Crystal	Symmetry	Theory	Calculated width of the largest electronic gap close to EF [eV]	Calculated energy gap between occupied and unoccupied states [eV]
CsNaC2	Pbcm	GGA-PBEsol	3.162	3.162